{"formula": "hydroxylated monoclinic HfO2(-111), with 2.3 terminal OH and 2.3 bridging OH per nm²", "case": "band of the antisymmetric Hf-O stretch of O bonded to three Hf and Si (mixed with the skeletal bend at Si bonded to three Cl and two O; one mode per cell) at the reacting site after the step O-H* + SiCl4 → O-SiCl3* + HCl, 1.3 nm² cell", "xc": "r2SCAN+rVV10", "remark": "the product may have lower forms", "average interatomic distance in the bonds that stretch [angstrom]": 2.297, "Cartesian IFC between the bonded atoms in the bond direction [eV/Å²]": 0.0}
{"formula": "the reaction HF* → F* + H* on Si-terminated tetragonal MoSi2(112) precovered with 16.9 F per nm²", "case": "1.24 nm² cell", "xc": "RPBE//rev-vdW-DF2", "remark": "the surface itself rearranges; the layer has a lower arrangement that the search missed; the barrier may be too high, as the path starts above the reactants' lowest state; the layer rearranges into a higher form than its reference, and a lower one may exist; may include a further rebuilding of the surface", "forward activation barrier from the adsorbed reactant [eV]": 1.48}
{"formula": "metal-ferroelectric-metal stack of (001)-oriented P4mm PbZr0.5Ti0.5O3 and Rh(001) electrodes at zero bias", "case": "t = 17 cation planes, (Zr,Ti)O2 at both ends, ordered alloy, fcc Rh electrode adopting the film lattice, abrupt interfaces, monodomain", "xc": "TASK on r2SCAN+rVV10 geometries", "remark": "not checked against measurements; the electrode is strained by up to 6.0%", "E_⊥ in the film (normal to the film plane, negative if opposing P) [MV/cm]": -3.3}
{"formula": "near-interface N_O in an a-SiO2/a-InGaZnO4 stack", "case": "a-InGaZnO4 side, 2.5 Å from interface 1, local coordination 1 Ga + 1 In + 1 Zn", "xc": "r²SCAN", "remark": "one site in one model; a metastable level in HSE06; the glass itself may hold the carrier; includes a wider rearrangement of the stack; not converged with the cell's size; the same calculation in HSE06 missed its lab check", "+2/+1 CTL referenced to the VBM of amorphous InGaZnO4 [eV]": 1.46, "+1/0 CTL referenced to the VBM of amorphous InGaZnO4 [eV]": 0.44}